Computed values

rhombohedral P3Se10Tb12 (space group R-3m)
functional: r2SCAN, for the best-conducting or the mean polarisation
energy of the lowest-lying plasmon mode for the most conducting or the mean polarization: 1.88 eV

triclinic F8OS (space group P1)
functional: BSE on r2SCAN
X-ray linear dichroism (XLD) at the oxygen K edge: 24.47 Mb
energy of the first O K-edge peak below the conduction band minimum (BSE): 9.8 eV

BaRu3O6 (space group Cmcm)
functional: r²SCAN
mean atomic volume: 14.4 Å3/atom

trigonal FeMnS2 (space group P-3m1)
functional: r²SCAN
mass density: 4.54 g/cm³
E_compound − E_competing phases: 81 meV/atom
atomisation energy per atom: 4.20 eV per atom
density of states at the Fermi level: 0.37 per eV per atom

orthorhombic Ga2KO4Rb (space group Pbca)
functional: r2SCAN+rVV10
mean atomic volume: 15.5 Å3/atom

cubic AsAu3S3 (space group P-43m)
functional: r2SCAN+rVV10
formation energy from the elements: -0.03 eV per atom

SnGe (space group F-43m)
functional: r²SCAN
formation energy from the elements: 0.03 eV per atom

rhombohedral Mn4NiO5 (space group R-3m)
functional: r2SCAN+U
formation energy from the elements: -1.82 eV per atom